[PET-OMat-S (machine-learned potential)] In4BSc3N8 (P3m1, trigonal) (remark: without LO-TO splitting): highest-frequency Γ mode without LO–TO splitting = 1141 cm-1
[MACE-MPA-0 (machine-learned potential)] In4SbAs3 (P-43m, cubic), under biaxial strain of +1% in the (001) plane (remark: without LO-TO splitting): highest-frequency Γ mode without LO–TO splitting = 196 cm-1
[PBEsol] Ge5C3 (P-43m) (remark: without LO-TO splitting): highest-frequency Γ mode without LO–TO splitting = 607 cm-1
[PBEsol] yttrium platinum bismuthide (F-43m, cubic), uniaxial strain ε = +1.6% along [001] (remark: without LO-TO splitting): highest-frequency Γ mode without LO–TO splitting = 164 cm-1
[PBEsol] dicesium trisulfide (Cmc21, orthorhombic) (remark: without LO-TO splitting): highest-frequency Γ mode without LO–TO splitting = 460 cm-1
[PBE] Si2GeSn (P3m1, trigonal), under biaxial strain of +1% in the (0001) plane (remark: without LO-TO splitting): highest-frequency Γ mode without LO–TO splitting = 366 cm-1
[MACE-MPA-0 (machine-learned potential)] CsGaRe2O6 (P4/mmm, tetragonal) (remark: without LO-TO splitting): highest-frequency Γ mode without LO–TO splitting = 659 cm-1
[GFN1-xTB (tight binding)] Ga2PAs (P-4m2, tetragonal) (remark: without LO-TO splitting): highest-frequency Γ mode without LO–TO splitting = 322 cm-1